DFT results

tetragonal BiOI (space group P4/nmm, no. 129), isolated sheet, 2 layers
functional: LDA
theoretical lowest direct band-gap energy E_dir: 1.737 eV
experimental value: bulk BiOI (P4/nmm): smallest direct gap 1.94 eV (298 K, optical absorption)

Cu (space group Fm-3m), neutral Cu interstitial, 27-atom cell, from the pure elements
functional: EAM (force field)
ΔEf: 4.40 eV

purple plague (Al2Au) (space group Fm-3m, no. 225), (111) slab, 13.9 Å film
functional: r²SCAN
γ_surf: 1.20 J/m²

Al2GaInSb4 (space group P222, no. 16), Ti_Al center (6-fold site), 1 in 8
functional: r²SCAN
a: 3.183 Å
lattice constant b: 7.835 Å
c-axis length: 7.943 Å
average distance from the dopant site to its 6 nearest neighbors: 2.896 Å
relative change in volume per atom: 0.801 %

Y3LaO6 (space group P3m1, no. 156), (11-20) slab, 7.4 Å film
functional: HSE06+D3(BJ)
theoretical VBM–CBM gap: 3.90 eV

RuO2 (space group Pa-3, no. 205), (110) slab, 5.1 Å film
functional: GGA-PBEsol
average nearest-neighbor distance: 1.879 Å
height difference between the highest and lowest nuclei in the film: 4.886 Å
smallest interatomic separation: 1.847 Å

VWS4 (space group P-6m2, no. 187), neutral vanadium interstitial, 24-atom cell, from the pure elements
functional: SevenNet-l3i5 (machine-learned potential)
remark: doubtful: it includes the strain energy of another functional's geometry
ΔEf: -0.78 eV

AlGaIn2O6 (space group P-6m2, no. 187), Al_In^0 center, 40-atom cell, from the pure elements
functional: GGA-PBEsol
ΔEf: -2.94 eV

W2MoN3 (space group P3m1), In substituting for Mo (site 2 of 2), 1 in 8
functional: r²SCAN
ΔE_sub: 2.33 eV

perovskite KMgF3 (space group Pm-3m), Ag substituting for K, 1 in 7
functional: GGA-PBEsol
a: 3.979 Å
average distance from the dopant site to its 12 nearest neighbors: 2.800 Å
relative change in volume per atom: -0.867 %

ordered Si0.5Sn0.5 (space group R-3m, no. 166), (0001) slab, 20.6 Å film, hydrogen-capped
functional: PBE+D3
theoretical VBM–CBM gap: 0.65 eV

Pt3SiGe (space group Cmcm, no. 63)
functional: GGA-PBE
enthalpy of formation: -0.55 eV per atom

MoNi4 (space group I4/m)
functional: GGA-PBEsol
near-Fermi-level density of states (DOS, window half-width ≈ 0.2 eV): 1.019 states/eV per atom

Hf3S4Se2 (space group C2/m), sheet, 2 layers
functional: rev-vdW-DF2
electron affinity: 5.28 eV

2H-WTe2, isolated sheet, 2 layers
functional: rVV10
me*: 0.32 mₑ

NiPtMo (space group Imm2, no. 44), (100) slab, 5.4 Å film
functional: GGA-PBEsol
work function φ: 4.86 eV

Ti2SrBaO6 (space group Cm, no. 8)
functional: LDA
atomic volume: 12.0 Å³/atom

Ag3Co (space group Pm-3m, no. 221)
functional: MACE-MPA-0 (machine-learned potential)
bulk elastic modulus: 100 GPa

HfZr2CN2 (space group P3m1), Ti substituting for Hf, 1 in 4
functional: GGA-PBE
near-Fermi-level density of states (DOS, window half-width ≈ 0.4 eV): 0.311 states/eV per atom

Cd3SSe2 (space group Cm)
functional: HSE
theoretical largest spacing between adjacent energy levels near the Fermi level: 1.772 eV
theoretical energy separation between the highest filled and lowest empty states: 1.772 eV

WMo3S8 (space group Pmm2), neutral Mo vacancy (site 2 of 3), 24-atom cell
functional: LDA
remark: doubtful
net magnetic moment of the simulation cell (spin only): 0.456 μB
largest atomic spin magnetic moment: 0.143 μB

Cs6Cl5Br (space group Cmmm, no. 65), V_Cl^0 center (site 2 of 3), 24-atom cell
functional: PBE0
remark: doubtful
net magnetic moment of the simulation cell (spin only): 0.000 μB
largest atomic spin magnetic moment: 0.000 μB

alpha-ZrSi (space group Pnma, no. 62), (100) slab, 3.5 Å film
functional: PET-OMAD-S (machine-learned potential)
γ_surf: 2.40 J/m²

ordered Zr0.5Ti0.5C (space group R-3m, no. 166), (11-20) slab, 9.6 Å film
functional: GGA-PBEsol
γ_surf: 3.57 J/m²